Calculated properties

HfZrO4 [Pc], Ta on Hf's site next to interstitial H, net spin 1 μB at charge +1 and 0 μB at charge 0, in a metastable form at charge +1 | HISS + one-dimensional multiphonon theory with HSE06 coupling (remark: one charge is never the lowest (negative U); a lower electronic state was found; one vibration describes it poorly; other routes probably dominate; such values missed their lab check badly, and real capture can be far faster) | direct non-radiative multiphonon capture cross-section for electrons at room temperature, defect initially in charge state +1: 1.1e-16 cm²
BN [F-43m], Mn on B's site, net spin 4 μB at charge 0 and 5 μB at charge -1 | HSE06 + one-dimensional multiphonon theory (remark: from an extrapolated curve; other routes probably dominate; such values missed their lab check badly, and real capture can be far faster) | hole capture cross-section σ_p at room temperature via direct multiphonon emission, defect charge q = -1 before capture: 4.3e-23 cm² | hole capture cross-section σ_p at 150 K via direct multiphonon emission, defect charge q = -1 before capture: 6.8e-23 cm² | hole capture cross-section σ_p at 450 K via direct multiphonon emission, defect charge q = -1 before capture: 5.4e-23 cm² | hole trapping coefficient at room temperature via direct multiphonon emission, trap charge state -1 prior to capture: 4.9e-16 cm³/s | apparent activation energy E_σ for hole capture at charge -1, from the cross-section near 300 K: 0.00 eV
wurtzite OZn [No. 186], Au replacing Zn, M_tot = 1 μ_B at q = 0, M_tot = 0 μ_B at q = -1 | HSE06 + one-dimensional multiphonon theory (remark: such values missed their lab check badly, and real capture can be far faster) | direct non-radiative multiphonon capture cross-section for electrons at room temperature, defect initially in charge state 0: 2e-14 cm² | direct non-radiative multiphonon capture cross-section for electrons at 150 K, defect initially in charge state 0: 3.2e-14 cm² | direct non-radiative multiphonon capture cross-section for electrons at 450 K, defect initially in charge state 0: 1.4e-14 cm² | nonradiative electron capture coefficient at room temperature, direct multiphonon emission, for a center initially in charge state 0: 4.7e-07 cm³/s | local Arrhenius activation energy of the electron-capture cross-section σ_n at about 300 K, trap charge 0 before capture: -0.02 eV
wurtzite GaN [P63mc], Al on Ga's site next to a vacancy of N, net spin 0 μB at charge +3 and 1 μB at charge +2 | DD-r2SCAN + one-dimensional multiphonon theory with HSE06 coupling (remark: one charge is never the lowest (negative U); the pair isn't bound at some charges; from an extrapolated curve; other routes probably dominate; such values missed their lab check badly, and real capture can be far faster) | direct non-radiative multiphonon capture cross-section for electrons at room temperature, defect initially in charge state +3: 4.9e-22 cm²